Calculated properties

When the (201) facet of Sr$_3$CuGe$_2$ (space group Pnma, No. 62) is calculated with r²SCAN+rVV10, the surface energy per unit area is 0.8 J/m².

When the (011) facet of potassium beryllium phosphate (KBePO$_4$) (space group Pna2$_1$, No. 33) is calculated with r2SCAN, the surface energy per unit area is 0.7 J/m².

We ran r2SCAN on the (311) facet of Ta$_4$Fe$_2$N (space group Fd$\bar{3}$m, No. 227) and found that its surface energy per unit area is 3.0 J/m².

When the (10-12) surface of Ba3MgRu2O9 (space group P63/mmc) is calculated with r2SCAN, the surface energy per unit area is 1.1 J/m².

When the (20$\bar{2}$1) facet of Ta$_2$AuAl$_3$ (space group P6$_3$/mmc, No. 194) is calculated with r2SCAN, the surface energy per unit area is 2.0 J/m².

When the (001) facet of Zr$_2$Au$_3$ (space group P4/nmm, No. 129) is calculated with PBEsol, the surface energy per unit area is 1.7 J/m².

When the (102) surface of La2InTe (space group P4/mmm) is calculated with r2SCAN, the surface energy per unit area is 0.6 J/m².

When the (311) surface of Hg27SeS26 (space group F-43m) is calculated with r2SCAN, the surface energy per unit area is 0.4 J/m².